Calculated properties

- InGaZnO4 in the amorphous phase, O atom (bonded to 2 Ga and 1 Zn; 3.29 Å from the defect) at an O vacancy holding one H (charge -1; as H on metal; the missing O was bonded to 2 Ga and 1 Zn; nearest metals Ga at 1.9 Å, Zn at 2.5 Å, Ga at 2.9 Å, Ga at 3.1 Å and In at 3.6 Å): HSE06 on r2SCAN geometries (remark: such values missed their lab check; a learned potential made the glass; metals trap two of the electrons, and in HSE06 such forms are almost never as stable as charge +1; includes a lasting rearrangement of the glass) C_Q(¹⁷O) 6.46 MHz
- isolated neutral Bi–Bi atom pair, lowest state identified, atoms colliding head-on, vs. initial relative kinetic energy: scalar-relativistic PBE0 (remark: not checked against measurements) minimum internuclear distance at a collision energy of 300 eV 1.099 angstrom, minimum internuclear distance at a collision energy of 1000 eV 0.835 angstrom, minimum internuclear distance at a collision energy of 3000 eV 0.620 angstrom
- a free-standing (110) film of 8 cation layers cut from polar orthorhombic (Pca21) ZrO2, polar axis c, with 1 × (O replaced by NH) on each face per 37 Å² cell: r2SCAN+rVV10 (remark: not checked against measurements) out-of-plane distance between metal-ion layers 1 and 2, numbered from each free surface and averaged over the two 1.357 angstrom, out-of-plane distance between metal-ion layers 2 and 3, numbered from each free surface and averaged over the two 2.192 angstrom, out-of-plane distance between metal-ion layers 3 and 4, numbered from each free surface and averaged over the two 1.522 angstrom, out-of-plane distance between metal-ion layers 4 and 5, numbered from each free surface and averaged over the two 2.111 angstrom
- a-SiO2 (4.1 OH/nm²), O atom (in C3H9O3Si; bonded to C and Si; accepting an H bond from O) of the adsorbed product of the step O-H* + SiPh(OMe)3 → O-Si(OMe)3* + C6H6, surface coverage 0.69 nm⁻²: HSE06 ΔSCF on r2SCAN+rVV10 geometries (remark: its lab check passed, but had no case like this; one small patch, and a learned potential made the glass; the surface is metastable, as it has a lower form; the product may have lower forms) BE(O 1s) relative to E_vac of the surface prior to adsorption (single-line experimental calibration) 538.52 eV, O 1s binding energy shift relative to the substrate peak 0.35 eV
- wurtzite GaN with 8.33% Yb on the cation sublattice, stress-free, Ga44Yb4N48 SQS supercell, one configuration: r2SCAN+rVV10 (remark: not checked against measurements) cell parameter a 3.224 angstrom, lattice parameter c 5.205 angstrom
- gas-phase dissociation GaMe(NMe2)⁺ → Ga(NMe2) + CH3⁺: ωB97M-V//ωB97X-D3(BJ) (remark: not checked against measurements) energy of dissociation at 0 K 4.73 eV
- (110)//(0001) interphase boundary between BCC W and C40-structured NbSi2, lower crystal first, 11:4 ratio of surface cells, max. strain 2.1%, 11° between close-packed directions of adjacent crystals: RPBE (remark: the same calculation in r2SCAN missed its lab check; an idealized interface) W_a for NbSi2 over W 3.90 J/m2
- In at the Σ3 symmetric tilt boundary with (112) boundary plane and [1-10] tilt axis in fcc Cu, solute coverage of one atom per 0.63 nm²: DFT-r2SCAN (remark: only its sign was checked against measurements) Rice-Wang change in cleavage work per impurity atom (negative when embrittling), impurity at its minimum-energy site on either cleaved surface -0.92 eV, Δ(2γ_int), solute at its most stable site on either fracture surface -0.24 J/m2